Computed values

Task: estimate the PET-MAD-S 1.6 (machine-learned potential) result for InGa4NAs4 in R3m.
Answer: arithmetic mean of the Voigt and Reuss shear moduli 41.79 GPa, Hill-averaged Young's modulus 105.0 GPa, C$_{11}$ 136.4 GPa, C$_{12}$ 42.21 GPa, C$_{13}$ 35.18 GPa and C$_{33}$ 149.8 GPa